Simulation summary

| formula | case | theory | remark | result |
|---|---|---|---|---|
| bare alpha-Al2O3 (1-102) | surface O atom (bonded to 4 Al; 0.9 Å below the surface's top heavy atom; one of 10 alike) | HSE06 ΔSCF on r2SCAN+rVV10 geometries | - | binding energy E_b of the oxygen 1s level with respect to the vacuum level on a scale anchored to one measured peak 536.27 eV; XPS chemical shift of O 1s from the substrate component 0.37 eV |
| Si(100)-(2×1):Cl with one Cl per dimer atom | reaction Cl* + MoO2Cl2 → MoO2Cl3* (bound by one of its O in the place of that Cl), 1.18 nm² cell, gas at 10 Pa | transition-state theory on HSE06-D3(BJ)//r2SCAN+rVV10 | r2SCAN+rVV10 missed its lab check on sticking probabilities; with estimated vibrations | log10[k(250 °C)/s⁻¹] for the adsorbed precursor state reacting 5.5 |
| a-InGaZnO4 (low density, 4.75 g/cc) | O atom (bonded to 2 In and 1 Zn; 3.00 Å from the defect) at interstitial H (charge -1; as H on metal; nearest metals Zn at 1.7 Å, In at 1.8 Å, Zn at 2.9 Å, In at 3.2 Å and Ga at 3.3 Å) | r2SCAN | not checked against measurements; a learned potential made the glass; usually not the lowest form at this charge; without the cell's charged background, about 0.2 eV higher per unit of positive charge; with the core hole its sign may differ | ΔE_B(O 1s, initial state) with respect to the pristine-film O average -0.64 eV; ΔE_B(O 1s, initial state) with respect to the same site in the defect-free cell -0.26 eV |
| CH2CCHCH* + O* → CH2CCHC* + OH* step on the (111) surface of Rh | - | RPBE//rev-vdW-DF2 | - | energy barrier measured from the isolated adsorbed reactants 1.37 eV |